First-principles data

Cu(111) (clean surface), C atom (bonded to H, N and C; one of 2 alike) of intact adsorbed pyridine, adsorbate coverage of 1.14 per nm² / PBEsol ΔSCF on r2SCAN+rVV10 geometries (remark: its lab check passed, but had no case like this) / Fermi-referenced C 1s XPS binding energy calibrated to a single measured peak: 285.30 eV
gaseous tricarbonyl(methylcyclopentadienyl)manganese (Mn(MeCp)(CO)3), C atom (bonded to H, 2 C and Mn; C-C 1.42 to 1.43 Å, C-Mn 2.14 Å; one of 2 alike), molecule in vacuo / r2SCAN ΔSCF on r2SCAN+rVV10 geometries (remark: its lab check passed, but lacked some of these elements) / C 1s BE (vs. E_vac, one-point calibration to experiment): 290.73 eV / C 1s binding energy shift relative to C bonded to 4 H in gas-phase CH4: -0.11 eV / initial-state component of the C 1s binding energy shift with respect to C coordinated by 4 H atoms in gaseous CH4: 1.59 eV / screening term in ΔEB(C 1s) relative to C bound to 4 H in CH4(g): -1.70 eV
α-cristobalite SiO2(101) with 4.9 single silanols per nm², C atom (in C9H27N3Sn; bonded to 3 H and C; one of 2 alike) of reacted Sn(iPr)(NMe2)3 (turned into C9H27N3Sn (with H2 from the slab, on O)), coverage 0.61 per nm² / r2SCAN ΔSCF on r2SCAN+rVV10 geometries (remark: its lab check passed, but had no case like this; other products may be lower) / binding energy Eb of the carbon 1s level with respect to the vacuum level of the surface without adsorbates (calibrated to one measured line): 290.43 eV
bare α-Al2O3(0001), C atom (in CH3; bonded to 3 H, and to Al of the surface) of reacted AlMe2(OiPr) (split into C4H10AlO (on Al and O) and CH3 (on Al)), coverage 0.73 per nm² / PBEsol ΔSCF on r2SCAN+rVV10 geometries (remark: its lab check passed, but had no case like this; other products may be lower) / binding energy Eb of the carbon 1s level with respect to the vacuum level of the surface without adsorbates (calibrated to one measured line): 288.94 eV
amorphous InGaZnO4 with a surface OH density of 6.9 nm⁻², C atom (in a molecule with no bond to the surface; bonded to H, 2 C and Ru; one of 8 alike) of intact adsorbed Ru(EtCp)2, adsorbate coverage of 0.86 per nm² / PBEsol ΔSCF on r2SCAN+rVV10 geometries (remark: its lab check passed, but had no case like this; one small patch, and a learned potential made the glass; the surface is metastable, as it has a lower form) / binding energy Eb of the carbon 1s level with respect to the vacuum level of the surface without adsorbates (calibrated to one measured line): 289.29 eV
bare CoSi2(111), ending in a Si-Co-Si trilayer, C atom (in C2H3O; bonded to O and C, and to Co of the surface) of reacted acetic acid (split into C2H3O (on Co and Si) and OH (on Si)), coverage 0.91 per nm² / PBEsol ΔSCF on r2SCAN+rVV10 geometries (remark: its lab check passed, but had no case like this; other products may be lower) / Fermi-referenced C 1s XPS binding energy calibrated to a single measured peak: 285.28 eV
(0001) surface of β-Si3N4 with NH2 and NH coverages of 6.0 and 6.0 nm⁻², C atom (in C2H11AlHfN3; bonded to 3 H and Al; C-Al 2.00 Å) of the adsorbed product of the step Hf-N-H* + AlMe3 → Hf-N-AlMe2* + CH4 (earlier: HfCl4 binds at N-H and loses Cl as HCl, then NH3 replaces the grafted group's Cl with NH2, releasing HCl (three times)), adsorbate coverage of 0.67 per nm² / PBEsol ΔSCF on r2SCAN+rVV10 geometries (remark: its lab check passed, but had no case like this; the product may have lower forms) / binding energy Eb of the carbon 1s level with respect to the vacuum level of the surface without adsorbates (calibrated to one measured line): 287.16 eV
Mo(110), with half a layer of O in threefold hollows (2×1), C atom (in C11H13Hf; bonded to H, 2 C and Hf; one of 10 alike) of reacted HfCp2Me2 (split into C11H13Hf (on O) and CH3 (on Mo)), coverage 0.89 per nm² / PBEsol ΔSCF on r2SCAN+rVV10 geometries (remark: its lab check passed, but had no case like this; other products may be lower) / Fermi-referenced C 1s XPS binding energy calibrated to a single measured peak: 284.62 eV